{"formula": "Ni3IrSi2", "sg": "Pmc2_1, No. 26", "xc": "r²SCAN", "average volume of nickel atoms by Bader partitioning [Å³]": 11.0, "average volume of iridium atoms by Bader partitioning [Å³]": 17.4, "average volume of silicon atoms by Bader partitioning [Å³]": 9.5}
{"formula": "LiAg2NpS4", "sg": "P2/m, No. 10", "xc": "r²SCAN", "average volume of lithium atoms by Bader partitioning [Å³]": 3.7, "average volume of silver atoms by Bader partitioning [Å³]": 18.0, "average volume of neptunium atoms by Bader partitioning [Å³]": 18.2, "average volume of sulfur atoms by Bader partitioning [Å³]": 24.8}
{"formula": "KBe2AsH2", "sg": "Cmcm, No. 63", "xc": "r²SCAN", "average volume of potassium atoms by Bader partitioning [Å³]": 22.2, "average volume of beryllium atoms by Bader partitioning [Å³]": 2.2, "average volume of arsenic atoms by Bader partitioning [Å³]": 42.2, "average volume of hydrogen atoms by Bader partitioning [Å³]": 13.0}
{"formula": "PuSF", "sg": "P4/nmm, No. 129", "xc": "r²SCAN", "average volume of plutonium atoms by Bader partitioning [Å³]": 18.1, "average volume of sulfur atoms by Bader partitioning [Å³]": 23.5, "average volume of fluorine atoms by Bader partitioning [Å³]": 11.3}
{"formula": "Ra2MgB6O12", "sg": "R-3, No. 148", "xc": "r²SCAN", "average volume of radium atoms by Bader partitioning [Å³]": 26.9, "average volume of magnesium atoms by Bader partitioning [Å³]": 4.9, "average volume of boron atoms by Bader partitioning [Å³]": 1.6, "average volume of oxygen atoms by Bader partitioning [Å³]": 15.2}
{"formula": "La5Cu2Au3Al15", "sg": "I4mm, No. 107", "xc": "r²SCAN", "average volume of lanthanum atoms by Bader partitioning [Å³]": 22.8, "average volume of copper atoms by Bader partitioning [Å³]": 25.9, "average volume of gold atoms by Bader partitioning [Å³]": 35.4, "average volume of aluminum atoms by Bader partitioning [Å³]": 15.8}
{"formula": "CaNi2In3", "sg": "Cmcm", "xc": "r²SCAN", "average volume of calcium atoms by Bader partitioning [Å³]": 14.9, "average volume of nickel atoms by Bader partitioning [Å³]": 16.7, "average volume of indium atoms by Bader partitioning [Å³]": 23.3}
{"formula": "Ba2AuO3", "sg": "Cmcm, No. 63", "xc": "r²SCAN", "average volume of barium atoms by Bader partitioning [Å³]": 23.9, "average volume of gold atoms by Bader partitioning [Å³]": 19.9, "average volume of oxygen atoms by Bader partitioning [Å³]": 14.4}
{"formula": "Li3CmBi2", "sg": "P-3m1", "xc": "r²SCAN", "average volume of lithium atoms by Bader partitioning [Å³]": 4.0, "mean atomic basin volume of curium from Bader analysis [Å³]": 24.2, "average volume of bismuth atoms by Bader partitioning [Å³]": 52.0}
{"formula": "CsErTa6Br18", "sg": "P-31c, No. 163", "xc": "r²SCAN+rVV10", "average volume of cesium atoms by Bader partitioning [Å³]": 41.6, "average volume of erbium atoms by Bader partitioning [Å³]": 15.5, "average volume of tantalum atoms by Bader partitioning [Å³]": 14.7, "average volume of bromine atoms by Bader partitioning [Å³]": 32.2}
{"formula": "Ni4FeS4", "sg": "I-42m, No. 121", "xc": "r²SCAN", "average volume of nickel atoms by Bader partitioning [Å³]": 11.9, "average volume of iron atoms by Bader partitioning [Å³]": 9.8, "average volume of sulfur atoms by Bader partitioning [Å³]": 19.2}
{"formula": "LaPt2InSi", "sg": "P4/nmm, No. 129", "xc": "r²SCAN", "average volume of lanthanum atoms by Bader partitioning [Å³]": 20.8, "average volume of platinum atoms by Bader partitioning [Å³]": 24.5, "average volume of indium atoms by Bader partitioning [Å³]": 19.8, "average volume of silicon atoms by Bader partitioning [Å³]": 11.8}
{"formula": "V6GaSn", "sg": "Amm2", "xc": "r²SCAN", "average volume of vanadium atoms by Bader partitioning [Å³]": 12.9, "average volume of gallium atoms by Bader partitioning [Å³]": 18.1, "average volume of tin atoms by Bader partitioning [Å³]": 22.3}
{"formula": "BaBi2O5", "sg": "Cmcm, No. 63", "xc": "r²SCAN", "average volume of barium atoms by Bader partitioning [Å³]": 26.3, "average volume of bismuth atoms by Bader partitioning [Å³]": 16.5, "average volume of oxygen atoms by Bader partitioning [Å³]": 16.4}
{"formula": "BaNb2O4", "sg": "Pbcm", "xc": "r²SCAN", "average volume of barium atoms by Bader partitioning [Å³]": 25.8, "average volume of niobium atoms by Bader partitioning [Å³]": 11.5, "average volume of oxygen atoms by Bader partitioning [Å³]": 12.8}
{"formula": "FeS2O6", "sg": "P-1", "xc": "r²SCAN+U", "average volume of iron atoms by Bader partitioning [Å³]": 9.6, "average volume of sulfur atoms by Bader partitioning [Å³]": 8.4, "average volume of oxygen atoms by Bader partitioning [Å³]": 15.4}